rVV10 gives trigonal Hf1 Se6 Sn1 Zr1 (#149) an energy of formation of -0.9 eV per atom.
r2SCAN+D3(BJ)-ATM gives monoclinic K2 Li2 O4 Pt1 (#12) an energy of formation of -1.5 eV per atom.
DFT-LDA gives Tl2SiSe3 (P-1) (remark: doubtful: it includes the strain energy of another functional's geometry) an energy of formation of -0.4 eV per atom.
HSE06+D3(BJ) gives HfTi2S6 (C2/m) an energy of formation of -1.7 eV per atom.
LAK predicts that hexagonal B1 Se1 Ti1 Zr1 (#187) has an energy of formation of -1.0 eV per atom.
GGA-PBEsol gives orthorhombic ordered W0.75Mo0.25 (#65) an energy of formation of 0.0 eV per atom.
GGA-PBEsol gives orthorhombic ordered Al0.75Ga0.25As0.25Sb0.75 (#25) an energy of formation of -0.2 eV per atom.
GGA-PBEsol predicts that monoclinic Lu1 Nb1 O4 (#13) has an energy of formation of -3.2 eV per atom.
r2SCAN+D3(BJ) gives cubic ordered GaAs0.25P0.75 (#215) an energy of formation of -0.5 eV per atom.
RPA@PBEsol gives hexagonal Mo1 Ni3 (#194) (remark: doubtful: it includes the strain energy of another functional's geometry) an energy of formation of 0.0 eV per atom.
GGA-PBEsol predicts that hexagonal Co3 Ga2 Sr1 (#191) has an energy of formation of -0.1 eV per atom.
r2SCAN+D3(BJ)+SOC gives tetragonal Cu3 Hf2 Pd1 (#99) an energy of formation of -0.3 eV per atom.